DFT results

Within rev-vdW-DF2, YLuCuO<sub>2</sub> (#107) (remark: doubtful: it includes the strain energy of another functional's geometry) is found to have a formation energy of -2.46 eV per atom.
Ta<sub>2</sub>NbPtS<sub>8</sub> (#25) was studied in r2SCAN+D3(BJ), where its formation energy equals -0.99 eV per atom.
Sr<sub>3</sub>Be<sub>3</sub>SbAs<sub>2</sub>H<sub>3</sub> (#146) was studied in r2SCAN+D3(BJ)-ATM (remark: doubtful: it includes the strain energy of another functional's geometry), where its formation energy equals -0.83 eV per atom.
AuCu<sub>4</sub> (#87) was studied in PBEsol, where its formation energy equals -0.02 eV per atom.
Cs<sub>2</sub>HgSe (#225) was studied in PBEsol, where its formation energy equals -0.77 eV per atom.
cubic perovskite BaNbO3 (Pm-3m) was studied in HSE06, where its formation energy equals -2.90 eV per atom.
PdCu<sub>2</sub>In (#123) was studied in r²SCAN, where its formation energy equals -0.21 eV per atom.
TiAg<sub>5</sub> (#123) was studied in LDA, where its formation energy equals 0.01 eV per atom.
LaHBr<sub>2</sub> (#160) was studied in SCAN (remark: doubtful: it includes the strain energy of another functional's geometry), where its formation energy equals -1.93 eV per atom.
Ir2MnGa (P4/mmm) was studied in HSE06, where its formation energy equals -0.56 eV per atom.
Within HSE06, TlTeS (P1) is found to have a formation energy of -0.18 eV per atom.
Within r²SCAN, MnBiSbO<sub>6</sub> (#149) is found to have a formation energy of -1.36 eV per atom.